Computed values

crystal; symmetry; case; functional; remark; result
Fe₂P₁₂W; Pbcn; dilute Mn impurity; r²SCAN; it replaces Fe; "heat of solution ΔH_sol at the solubility limit 0.48 eV; volume difference relative to the pure host 3.5 Å³ per solute atom; magnetic moment m of the solute 1.1 μ_B"
CuGeTi; Pnma; dilute As impurity; r²SCAN; it replaces Ge; "heat of solution ΔH_sol at the solubility limit 0.42 eV; volume difference relative to the pure host -0.1 Å³ per solute atom"